DFT results

r2SCAN+rVV10 run on AgMg2AlS4 (Pmn21), (010) surface finished: surface energy = 0.68 J/m²
DFT-r2SCAN run on TbZrB4 (P6/mmm), (0001) surface finished: surface energy = 2.78 J/m²